Computed values

At the DFT (LDA) level, Au3Cu (Pmmn) shows a near-Fermi-level density of states (DOS, window half-width ≈ 0.2 eV) of 0.302 states/eV per atom.

At the DFT-HSE06 level, BaTiSe3 (P4mm) shows a near-Fermi-level density of states (DOS, window half-width ≈ 0.2 eV) of 0.051 states/eV per atom.

At the DFT-r2SCAN level, Ni2Ag2In5Bi (P3m1) (+1.5% biaxial strain in the (0001) plane) (remark: doubtful) shows a near-Fermi-level density of states (DOS, window half-width ≈ 0.2 eV) of 0.447 states/eV per atom.

According to PBEsol+D3(BJ), C3Ge3Si4 (Cm, monoclinic) (remark: doubtful: the k-mesh, or the interpolation on it, may be too coarse) has a near-Fermi-level density of states (DOS, window half-width ≈ 0.2 eV) of 0.098 states/eV per atom.

According to DFT-PBEsol, FePt4Zn (P4/mmm, tetragonal) ((001) biaxial strain, ε = -3%) has a near-Fermi-level density of states (DOS, window half-width ≈ 0.2 eV) of 0.616 states/eV per atom, a degree of spin polarisation around EF of -12.02 %, a largest local magnetic moment (spin contribution) of 2.873 μB, a μ_orb of the most magnetic element of 0.065 μB, a strain energy of 28.34 meV per atom and an average in-plane normal stress (+ tensile, − compressive) of -11.48 GPa.

At the DFT-HSE06 level, TiTa5NiPt (Pmm2) shows a near-Fermi-level density of states (DOS, window half-width ≈ 0.2 eV) of 0.438 states/eV per atom.

According to WC, NbSn2 (P6422, hexagonal) has a near-Fermi-level density of states (DOS, window half-width ≈ 0.2 eV) of 0.571 states/eV per atom.

At the v2-sregTM level, VIrRhCo (Pmmm) (at 8 GPa) shows a near-Fermi-level density of states (DOS, window half-width ≈ 0.2 eV) of 0.536 states/eV per atom and an average vF of 4.408 10⁵ m/s.

At the HISS level, IrCuN4 (Cmmm) shows a near-Fermi-level density of states (DOS, window half-width ≈ 0.2 eV) of 0.372 states/eV per atom.

According to DFT-HSE06, Al6Ga2Mn (P-62m, hexagonal) (remark: doubtful) has a near-Fermi-level density of states (DOS, window half-width ≈ 0.2 eV) of 0.232 states/eV per atom.

According to LAK, Al3NiY3Zn2 (P-62m, hexagonal) (uniaxial strain ε = +2% along [0001]) has a near-Fermi-level density of states (DOS, window half-width ≈ 0.2 eV) of 0.615 states/eV per atom.

At the BEEF-vdW level, Ag2Al6NiRu (Amm2, orthorhombic) shows a near-Fermi-level density of states (DOS, window half-width ≈ 0.2 eV) of 0.339 states/eV per atom.

According to SCAN, ordered ScAs0.5Sb0.5 (R-3m, rhombohedral) (+1.5% biaxial (10-10) strain at constant perpendicular cell length) has a near-Fermi-level density of states (DOS, window half-width ≈ 0.2 eV) of 0.162 states/eV per atom and an average vF of 6.423 10⁵ m/s.

At the M11-L level, ZrTaW2C4 (C2/m) (at 3 GPa) shows a near-Fermi-level density of states (DOS, window half-width ≈ 0.2 eV) of 0.226 states/eV per atom.

According to DFT-PBEsol, Ga2Ir3Ti5 (P3m1, trigonal) has a near-Fermi-level density of states (DOS, window half-width ≈ 0.2 eV) of 1.050 states/eV per atom.

At the SOGGA level, CuOSc3 (Cmcm, orthorhombic) (under 1.5 GPa) shows a near-Fermi-level density of states (DOS, window half-width ≈ 0.2 eV) of 0.869 states/eV per atom.

At the vdW-DF2 level, Ca2IrPdZn (Imm2, orthorhombic) shows a near-Fermi-level density of states (DOS, window half-width ≈ 0.2 eV) of 0.351 states/eV per atom.

According to DFT-PBEsol, Cu2Pt3 (R-3m, rhombohedral) has a near-Fermi-level density of states (DOS, window half-width ≈ 0.2 eV) of 0.826 states/eV per atom.

At the DFT (LDA) level, Ni (Pm-3n, cubic) shows a near-Fermi-level density of states (DOS, window half-width ≈ 0.2 eV) of 2.055 states/eV per atom, a degree of spin polarisation around EF of -79.52 % and a largest local magnetic moment (spin contribution) of 0.621 μB. In experiments on Ni (fcc, Fm-3m), the ordered moment is 0.6 μB (for Ni, 0 K, neutron diffraction).

At the TM level, Rh (Fm-3m) (+2.4% uniaxial strain along [111]) shows a near-Fermi-level density of states (DOS, window half-width ≈ 0.2 eV) of 1.362 states/eV per atom, an average vF of 5.831 10⁵ m/s, a strain energy of 12.25 meV per atom and a σ_uniaxial (tensile > 0) of 11.61 GPa.

At the PBEsol+SOC level, AlCo5 (P4/mmm, tetragonal) shows a near-Fermi-level density of states (DOS, window half-width ≈ 0.2 eV) of 1.193 states/eV per atom, a largest local magnetic moment (spin contribution) of 1.736 μB and a maximum magnitude of the site-projected orbital moment of 0.084 μB.

According to DFT-PBEsol, Ba2Ag4InPb3 (P-4m2) has a near-Fermi-level density of states (DOS, window half-width ≈ 0.2 eV) of 0.516 states/eV per atom.

At the DFT-HSE06 level, ScZr2Au3Al3 (Amm2) (-1% biaxial strain in the (001) plane) shows a near-Fermi-level density of states (DOS, window half-width ≈ 0.2 eV) of 0.288 states/eV per atom, a strain energy of 2.619 meV per atom and an average in-plane normal stress (+ tensile, − compressive) of -2.338 GPa.

At the DFT-r2SCAN level, AlCaGePd (R3m, rhombohedral) shows a near-Fermi-level density of states (DOS, window half-width ≈ 0.2 eV) of 0.507 states/eV per atom and an average vF of 5.194 10⁵ m/s.

According to DFT-HSE06, C2TiZr2 (Immm, orthorhombic) ((001) biaxial strain, ε = +3%) has a near-Fermi-level density of states (DOS, window half-width ≈ 0.2 eV) of 0.402 states/eV per atom, a strain energy of 32.78 meV per atom and an average in-plane normal stress (+ tensile, − compressive) of 11.63 GPa.

At the DFT-PBEsol level, La2Mn3Si4Zn (P-4m2, tetragonal) shows a near-Fermi-level density of states (DOS, window half-width ≈ 0.2 eV) of 0.684 states/eV per atom, a degree of spin polarisation around EF of -26.71 % and a largest local magnetic moment (spin contribution) of 2.874 μB.

According to DFT (LDA), PdAuSb2 (P-3m1) (at 2 GPa) has a near-Fermi-level density of states (DOS, window half-width ≈ 0.2 eV) of 0.406 states/eV per atom and an average vF of 7.706 10⁵ m/s.

At the TASK level, C3Ge2Sn3 (Pm, monoclinic) shows a near-Fermi-level density of states (DOS, window half-width ≈ 0.2 eV) of 0.030 states/eV per atom.

At the DFT (LDA) level, Au2Ge2Np (I4/mmm, tetragonal) (remark: not the ground state) shows a near-Fermi-level density of states (DOS, window half-width ≈ 0.2 eV) of 2.330 states/eV per atom, a degree of spin polarisation around EF of 88.45 % and a largest local magnetic moment (spin contribution) of 3.696 μB.

At the optB88-vdW level, CoGe2IrSi2 (R-3m, rhombohedral) shows a near-Fermi-level density of states (DOS, window half-width ≈ 0.2 eV) of 0.374 states/eV per atom.

According to DFT-r2SCAN, AlCuV (P4/nmm, tetragonal) ((100) biaxial strain, ε = -0.5%) has a near-Fermi-level density of states (DOS, window half-width ≈ 0.2 eV) of 0.500 states/eV per atom, a strain energy of 0.527 meV per atom and an average in-plane normal stress (+ tensile, − compressive) of -1.101 GPa.

At the r2SCAN+SOC level, CTi6 (P-31m, trigonal) (with the lattice vectors of Hf6C) shows a near-Fermi-level density of states (DOS, window half-width ≈ 0.2 eV) of 0.956 states/eV per atom.